Computed values

| Formula | Symmetry | Case | Theory | Result |
|---|---|---|---|---|
| orthorhombic AgPbCdO4 | Imma, orthorhombic | - | r²SCAN | volume 14.8 Å³ per atom |
| C17H15BrO | C2 | - | r²SCAN+rVV10 | mean Bader charge (C) 0.03 e; mean Bader charge (H) 0.05 e; mean Bader charge (O) -1.22 e; mean Bader charge (Br) -0.10 e |
| monoclinic Sr2BiCuO6 | C2/m, monoclinic | - | r²SCAN | elastic constant (C46) 2.3 GPa |
| V2MoO8 | Cmm2 | - | GW (G₀W₀@r²SCAN) | calculated least direct gap 2.63 eV; quasiparticle weight at valence top 0.71; quasiparticle weight at conduction bottom 0.74; calculated band gap with spin-orbit coupling 2.19 eV; calculated least direct gap with spin-orbit coupling 2.63 eV |
| tetragonal MgHf2Mn | P4/mmm, tetragonal | - | r²SCAN | formation energy 0.07 eV per atom |
| orthorhombic Rh2Cu3Zn3 | Pmmm, orthorhombic | - | r²SCAN | field gradient Vzz (Rh) -2.68 ×10²¹ V/m²; field gradient's asymmetry (Rh) 0.74 |
| Gd3Pd6Sb5 | Pmmn | - | r²SCAN | states at the Fermi level 0.40 per eV per atom |
| Ti3Nb2 | I4/mmm | - | r²SCAN | calculated band gap 0.00 eV |
| trigonal InTiS2 | P3m1, trigonal | - | r²SCAN+rVV10 | permittivity at 633 nm (ε1) -2.0; permittivity at 633 nm (ε2) 12 |
| tetragonal FeNi6Cu | P4/mmm, tetragonal | - | r²SCAN | log moment slope with log volume 0.63; hydrostatic bulk modulus 208 GPa |
| W2IrB2 | Immm | - | r²SCAN | resistivity times mean free path along worst axis 18.2 ×10⁻¹⁶ Ω m² |
| FeV(PO4)2F2 | P-1 | - | r²SCAN+U shifted to the HSE06 gap | refractive index at 589 nm (at 44° from b) 1.97; refractive index at 589 nm (at 49° from b) 2.42; refractive index at 589 nm (at 28° from a) 2.73 |
| triclinic NaLuP2S6 | P-1, triclinic | - | r²SCAN | field gradient Vzz (Na) 0.57 ×10²¹ V/m²; field gradient's asymmetry (Na) 0.60; quadrupole coupling size (Na) 1.43 MHz; highest NQR line (Na) 0.758 MHz; field gradient Vzz (Lu) 11.2 ×10²¹ V/m²; field gradient's asymmetry (Lu) 0.89 |
| Mg8IrAu2 | C2/m | - | r²SCAN | plasma frequency 5.37 eV; rms Fermi velocity 7.71 ×10⁵ m/s; resistivity times mean free path 14.0 ×10⁻¹⁶ Ω m²; lowest plasma frequency 4.45 eV; highest plasma frequency 5.92 eV; resistivity times mean free path along best axis 11.7 ×10⁻¹⁶ Ω m² |
| tetragonal Co8Ni | I4/mmm, tetragonal | - | r²SCAN | log moment slope with log volume 0.49; hydrostatic bulk modulus 202 GPa |
| monoclinic Rb2Y4Cu4S9 | C2/m, monoclinic | - | HSE06 | calculated least direct gap 2.03 eV; calculated band gap with spin-orbit coupling 1.87 eV |
| tetragonal WCr4 | I4/m, tetragonal | - | r²SCAN | formation energy 0.12 eV per atom |
| Sr2AlOsO6 | Fm-3m | - | r²SCAN | formation energy -2.63 eV per atom |
| monoclinic CaZn2Ge2 | C2/m, monoclinic | - | r²SCAN | formation energy -0.38 eV per atom |
| hexagonal Zr4CuInN2 | P-6m2, hexagonal | - | r²SCAN | colour CIELAB (L*) 75; colour CIELAB (a*) 1; colour CIELAB (b*) -1; colour CIELAB (C*) 1 |
| CsKEu2I6 | Amm2 | - | HSE06 | calculated least direct gap 3.31 eV; calculated band gap with spin-orbit coupling 3.03 eV |
| orthorhombic NaCaF3 | Pnma, orthorhombic | - | r²SCAN | electrons per atom (filled shells, F 2p) 5.8; band centre from the valence band top (filled shells, F 2p) -0.75 eV |
| orthorhombic Y2Sn5 | Pmmn, orthorhombic | - | r²SCAN | volume 26.6 Å³ per atom |
| La2MgAl | P4/mmm | - | r²SCAN | reflectance (450 nm) 58 %; reflectance (550 nm) 62 %; reflectance (633 nm) 59 %; reflectance (650 nm) 59 % |
| monoclinic Na4MgSi2Te6 | C2, monoclinic | - | r²SCAN+rVV10 | gap slope with pressure -9.8 meV/GPa; calculated gap slope with log volume 0.25 eV; calculated least direct gap slope with log volume 0.27 eV; hydrostatic bulk modulus 25.9 GPa |
| rhombohedral Y4MgZn2Al | R-3m, rhombohedral | - | r²SCAN | nearest neighbours (Y–Al) 3.06 Å; nearest neighbours (Y–Zn) 3.07 Å; nearest neighbours (Y–Mg) 3.18 Å |
| orthorhombic Sr2GeO4 | Fddd, orthorhombic | - | r²SCAN | quadrupole coupling size (Ge) 23.6 MHz; highest NQR line (Ge) 3.84 MHz; field gradient Vzz (O) 8.18 ×10²¹ V/m²; field gradient's asymmetry (O) 0.20; quadrupole coupling size (O) 5.06 MHz; highest NQR line (O) 1.51 MHz |
| Heusler Ru2TiSn | Fm-3m, cubic | 119Sn Mössbauer spectrum | r²SCAN | isomer shift against CaSnO3 or SnO2 (Sn) 1.21 mm/s; quadrupole splitting (Sn) 0.00 mm/s |
| orthorhombic In2CrSbO8 | Cmmm, orthorhombic | - | r²SCAN+U | mean Bader basin volume (In) 11.1 Å³; mean Bader basin volume (Cr) 6.6 Å³; mean Bader basin volume (Sb) 9.3 Å³; mean Bader basin volume (O) 12.7 Å³ |
| Fr2TlF5 | P4/mmm | - | r²SCAN | formation energy -2.51 eV per atom |
| tetragonal Mn4Zn5 | I4/mmm, tetragonal | - | r²SCAN | mean Bader basin volume (Mn) 13.5 Å³; mean Bader basin volume (Zn) 14.5 Å³ |
| cubic HfRuIrGa | F-43m, cubic | - | r²SCAN | interband ε2 (0.5 eV) 14; interband ε2 (0.75 eV) 12; interband ε2 (1 eV) 16; interband ε2 (1.25 eV) 24; interband ε2 (1.5 eV) 24; interband ε2 (2 eV) 26 |